DFT results

Q: What does r²SCAN molecular dynamics give for the recoil ejection of GeHSiF3 from the surface of slab of Si0.5Ge0.5(100)-(2×1) with each dimer atom capped by a single H and HF subsequently added at an areal density of 3.3 nm⁻² (6.279 eV of recoil energy imparted along the outward normal to the entire GeHSiF3 moiety, attached via 2 Ge–Ge bonds with its Ge lying 3.13 Å beneath the topmost atom, 1.22 nm² simulation cell, 0 K, single run)?
A: The largest displacement in the slab (as the GeHSiF3 comes clear) is 1.42 Å.